| Compound | System | Theory | Remark | Result |
|---|---|---|---|---|
| a-HfO$_2$ with a surface OH coverage of 6.7 per nm² | reaction HexSH → C6H13S* + H* (by S-H scission; HexSH = hexanethiol), surface cell area 1.19 nm², p = 10 Pa | transition-state theory on rev-vdW-DF2//r2SCAN+rVV10 | this method missed its lab check on sticking probabilities; one patch of a glass that a learned potential made; other bonds change too; with estimated vibrations | log10 of the rate constant of the reaction from the adsorbed state in s⁻¹ (250 °C) 9.3 |
| clean tungsten (110) surface | reaction Hf(NMe2)4 → Hf(NMe2)3* + NMe2* (Hf(NMe2)4 = tetrakis(dimethylamido)hafnium) at a full inhibitor layer of isopropanol (bound by iPrOH → C3H7O* + ½ H2; 4.0 per nm²), less one molecule per cell,, surface cell area 1.48 nm², p = 10 Pa | transition-state theory on rev-vdW-DF2//r2SCAN+rVV10 | not checked against measurements; the inhibitors move aside, over an unknown barrier; with estimated vibrations | log10 of the rate constant of the reaction from the adsorbed state in s⁻¹ (250 °C) -8.5 |
| clean ruthenium (0001) surface | reaction Ru(dmbd)(CO)3 → Ru(dmbd)(CO)2* + CO* (Ru(dmbd)(CO)3 = tricarbonyl(2,3-dimethylbutadiene)ruthenium) at a full inhibitor layer of acetic acid (bound by AcOH → C2H3O2* + ½ H2; 7.6 per nm²), less one molecule per cell,, surface cell area 1.57 nm², p = 10 Pa | transition-state theory on rev-vdW-DF2//r2SCAN+rVV10 | not checked against measurements; a higher saddle may lie on the way; from a constrained structure, not a true saddle; the inhibitors move aside, over an unknown barrier; with estimated vibrations | log10 of the rate constant of the reaction from the adsorbed state in s⁻¹ (250 °C) -11.0 |
| bare TiN(100) surface | reaction [C4H9S]* + RuCp2 → C5H5* + [C4H9S]Ru(C5H5) (RuCp2 = bis(cyclopentadienyl)ruthenium) at a full inhibitor layer of butanethiol (bound by BuSH → C4H9S* + ½ H2; 5.6 per nm²), surface cell area 1.78 nm², p = 10 Pa | transition-state theory on rev-vdW-DF2//r2SCAN+rVV10 | not checked against measurements; from a constrained structure, not a true saddle; the reference layer relaxed to a lower form; with estimated vibrations | log10 of the rate constant of the reaction from the adsorbed state in s⁻¹ (250 °C) -55.5 |
| clean copper (111) surface | reaction TaCl5 → TaCl4* + Cl* at a full inhibitor layer of butanethiol (bound by BuSH → C4H9S* + ½ H2; 6.1 per nm²), less one molecule per cell,, surface cell area 1.48 nm², p = 10 Pa | transition-state theory on rev-vdW-DF2//r2SCAN+rVV10 | not checked against measurements; with estimated vibrations | log10 of the rate constant of the reaction from the adsorbed state in s⁻¹ (400 °C) 3.5 |
| a-SiO$_2$ with a surface OH coverage of 4.1 per nm² | reaction O-H* + MoOCl4 → O-MoCl4(OH)*, surface cell area 1.45 nm², p = 10 Pa | transition-state theory on ωB97M-V//r2SCAN+rVV10 | r2SCAN+rVV10 missed its lab check on sticking probabilities; one patch of a glass that a learned potential made; the slab has a lower form; with estimated vibrations | log10 of the rate constant of the reaction from the adsorbed state in s⁻¹ (250 °C) 2.1 |
| OH/NH-covered β-Si$_3$N$_4$(0001), with 6.0 OH nm⁻² and 6.0 NH nm⁻² | reaction O-[C3H9Si]* + HfCl4 → O-HfCl3* + [C3H9Si]Cl at a full inhibitor layer of (dimethylamino)trimethylsilane (bound by SiMe3(NMe2) + H* → SiC3H9* + C2H7N; 2.0 per nm²), less one molecule per cell,, surface cell area 1.50 nm², p = 10 Pa | transition-state theory on HSE06-D3(BJ)//r2SCAN+rVV10 | not checked against measurements; the slab has a lower form; with estimated vibrations | log10 of the rate constant of the reaction from the adsorbed state in s⁻¹ (250 °C) -20.1 |
| amorphous Al2O3 with 7.2 OH per nm² | reaction SiMe3(NMe2) → SiMe3* + NMe2* (SiMe3(NMe2) = (dimethylamino)trimethylsilane), 1.11 nm² cell, gas at 10 Pa | transition-state theory on ωB97M-V//r2SCAN+rVV10 | r2SCAN+rVV10 missed its lab check on sticking probabilities; one patch of a glass that a learned potential made; the slab has a lower form; with estimated vibrations | log10 of the rate constant of the reaction from the adsorbed state in s⁻¹ (250 °C) -0.5 |
| amorphous Si$_2$N$_2$O functionalized with NH$_2$ at 1.7/nm², OH at 3.4/nm² and NH at 3.4/nm² | reaction Ru(tmm)(CO)3 → RuC7H6O3* (in which the surface's Si-N bond parts; Ru(tmm)(CO)3 = tricarbonyl(trimethylenemethane)ruthenium), surface cell area 1.18 nm², p = 10 Pa | transition-state theory on ωB97M-V//r2SCAN+rVV10 | r2SCAN+rVV10 missed its lab check on sticking probabilities; its edge-sharing tetrahedra may be unusually reactive; one patch of a glass that a learned potential made; the slab has a lower form; with estimated vibrations | log10 of the rate constant of the reaction from the adsorbed state in s⁻¹ (250 °C) -10.3 |
| hydroxylated m-ZrO$_2$($\bar{1}$11) slab carrying 4.5 bridging OH per nm² | reaction [C6H6N]* + MoCl5 → Cl* + [C6H6N]MoCl4* at a full inhibitor layer of aniline (bound by aniline + OH* → C6H6N* + H2O; 2.3 per nm²), surface cell area 1.33 nm², p = 10 Pa | transition-state theory on rev-vdW-DF2//r2SCAN+rVV10 | not checked against measurements; from a constrained structure, not a true saddle; with estimated vibrations | log10 of the rate constant of the reaction from the adsorbed state in s⁻¹ (400 °C) 8.8 |
| clean molybdenum (110) surface | reaction SiH3(NiPr2) → C6H16NSi* + H* (by C-H scission; SiH3(NiPr2) = (diisopropylamino)silane), surface cell area 1.12 nm², p = 10 Pa | transition-state theory on optB88-vdW//r2SCAN+rVV10 | r2SCAN+rVV10 missed its lab check on sticking probabilities; with estimated vibrations | log10 of the rate constant of the reaction from the adsorbed state in s⁻¹ (250 °C) 5.7 |